Computed values

1. HfCl4 + Ga(CH3)3 → Hf(CH3)Cl3 + Ga(CH3)2Cl (gas-phase ligand exchange): ωB97X-D3(BJ) interatomic distance R(Hf-C) of the newly created bond in the first product 2.17 Å, Mayer bond order of the first product's new hafnium–carbon bond 1.10, charge on Hf in the first product from Hirshfeld population analysis 0.68 e, new Ga–Cl bond length in the second product 2.17 Å, Mayer bond order of the new Ga-Cl bond in the second product 1.04, Ga Hirshfeld charge (product 2) 0.53 e
2. the gas-phase reaction Hf(CH3)2Cp2 + cyclo[OSiH2OSiH2OSiH2OSiH2] → Hf(OSiH2OSiH2OSiH2OSiH2(cyclo[CHCHCHCHCH]))(CH3)2Cp, second reactant: a molecular model of a siloxane ring of four Si; surface modeled: silica: ωB97X-D3(BJ) first reactant's reacting Hf–C bond length 2.50 Å, MBO(Hf–C) for the reacting bond in the first reactant 1.67, Hirshfeld charge of Hf in the first reactant 0.53 e, r(Si-O) for the reacting bond of reactant 2 1.63 Å, MBO of the reacting Si–O bond in reactant 2 1.12, Hirshfeld charge of the reacting Si atom in the second reactant 0.5 e